First-principles data

Within HISS, the nitrogen-decorated oxygen vacancy close to the a-Al2O3/bixbyite-In2O3(001) interface (5.2 Å into the amorphous Al2O3 from interface 1) (remark: one site in one model; a nearby site is lower; a lower state of another sort isn't counted; a lower structure may be missing; the passivant doesn't stay bonded at the defect; includes a wider rearrangement of the stack; its depth differs with its charge; not checked against measurements) is found to have a binding energy relative to an isolated N atom (positive when bound) with the Fermi level at the valence band maximum of bixbyite In2O3 of 11.49 eV.

Within r2SCAN+rVV10, the etch reaction LiF(s) + H2O(g) → Li(OH)(g) + HF(g) of solid LiF (space group Fm-3m) is found to have a total reaction energy per atom removed of 3.79 eV.